DFT results

Task: estimate the r²SCAN result for the (010) orthorhombic Mo2Ta2W surface (No. 42) (4.6 Å thick).
Answer: average nearest-neighbor distance 2.609 Å, slab thickness between the outermost nuclei 2.334 Å and shortest interatomic contact 2.494 Å

Q: What does HSE give for the (110) half-Heusler lithium zinc arsenide surface (No. 216) (12.5 Å thick)?
A: The average nearest-neighbor distance is 2.528 Å, the slab thickness between the outermost nuclei is 10.80 Å and the shortest interatomic contact is 2.452 Å.

Q: What does r²SCAN give for the (10-10) surface of Zr6PdTe2 (P-62m) (20.0 Å film)?
A: The average nearest-neighbor distance is 2.851 Å, the slab thickness between the outermost nuclei is 18.30 Å and the shortest interatomic contact is 2.639 Å.

Q: What does r²SCAN give for the (0001) rhombohedral TiZn6 surface (No. 166) (13.8 Å thick)?
A: The average nearest-neighbor distance is 2.495 Å, the slab thickness between the outermost nuclei is 12.04 Å and the shortest interatomic contact is 2.427 Å.

Task: estimate the r²SCAN result for the (11-20) trigonal Al2InN4Sc surface (No. 156) (6.6 Å thick).
Answer: average nearest-neighbor distance 1.892 Å, slab thickness between the outermost nuclei 5.336 Å and shortest interatomic contact 1.790 Å

Q: What does r2SCAN+rVV10 give for a sheet of CoTeBr (C2/m) (3 layers)?
A: The average nearest-neighbor distance is 2.496 Å, the vertical distance between the top and bottom atoms is 14.86 Å and the mean interlayer distance is 6.037 Å.

Q: What does GGA-PBEsol give for the (001) monoclinic Co2Fe3Ni7 surface (No. 5) (12.1 Å thick)?
A: The average nearest-neighbor distance is 2.426 Å, the slab thickness between the outermost nuclei is 10.02 Å and the shortest interatomic contact is 2.393 Å.

Task: estimate the HSE result for the (100) orthorhombic Cd2HgS3 surface (No. 36) (12.4 Å thick).
Answer: average nearest-neighbor distance 2.502 Å, slab thickness between the outermost nuclei 10.79 Å and shortest interatomic contact 2.462 Å